Computed values

We ran a mean-field microkinetic model on optB88-vdW//rev-vdW-DF2 (worse than guessing on published processes) on molybdenum deposition on the (321) face of molybdenum via thermal ALD half-cycles of Mo(N(CH₃)₂)4 and O₃ (doses: 10 Pa for 2 s then 100 Pa for 10 s, with 5 s purges) (remark: this model missed its lab check; every site acts as a step edge in the model; the model has no sink for the precursor's carbon, so any that stays limits growth; saturation is unsure, as dense layers rebuild the surface; self-limited growth) and found that its net growth per cycle (GPC) of Mo at 400 °C is 1.7 atoms/nm².